DFT results

diamond cubic silicon (space group Fd-3m), substitutional Y (Y$_{\mathrm{Si}}$), charge 0, spin 1/2, about C1 symmetry, nucleus: Si with 4 Si at 2.35 to 2.36 Å, 5.33 Å from the atom with the most spin / PBEsol on HSE06 geometries (remark: sensitive to the k-mesh; the isotropic part lacks core polarization) / Si-29 contact hyperfine constant -19.0 MHz / anisotropic ²⁹Si hyperfine constant b (A∥ = a + 2b) -1.68 MHz